{"formula": "the reaction N2H4* → 2 NH2* on Rh(111) precovered with 2.5 Me-amd per nm²", "case": "1.57 nm² cell, Me-amd: N,N'-dimethylacetamidinate", "xc": "optB88-vdW//rev-vdW-DF2", "remark": "the same calculation in rev-vdW-DF2 missed its lab check on clean surfaces' barriers; the clean surface's cell may differ in width", "change in transition-state energy from the clean surface, with both energies relative to the gas [eV]": 0.40}
{"formula": "reaction Ti(N(CH3)2)2Cl2* → Ti(CH3NCH2)(N(CH3)2)Cl2* + H* on Si-terminated C54-TiSi2(111) precovered with 3.7 N(CH3)2 per nm²", "case": "in-plane cell area 1.36 nm²", "xc": "r2SCAN+rVV10//rev-vdW-DF2", "remark": "the same calculation in rev-vdW-DF2 missed its lab check on clean surfaces' barriers; it binds differently on the clean surface", "change in transition-state energy from the clean surface, with both energies relative to the gas [eV]": 1.63}